Computed values

Compound, System, Theory, Remark, Peak slab-atom recoil energy [eV]
bare W(100), "one impact of a neutral 25 eV He atom, incident along the normal, on a line that passes 1.86 Å from W at the top and 1.99 Å from W at the top, slab at 0 K", RPBE molecular dynamics, "not checked against measurements; the slab relaxed to another structure in this functional; one trajectory, not a mean", 1.98